Computed values

HISS run on O-vacancy complex with 2 N in place of 2 neighboring O, near the interface between amorphous HfO2 and the amorphous In2O3 beneath it, 0.6 Å deep in a-In2O3, measured from interface 1 (remark: one site in one model; a lower state of another sort isn't counted; a lower structure may be missing; includes a wider rearrangement of the stack; an unsure charge correction; not checked against measurements) finished: passivation energy E_pass with N2 and O2 molecules as atom reservoirs, negative for exothermic, at mid-gap EF of amorphous In2O3 = 2.63 eV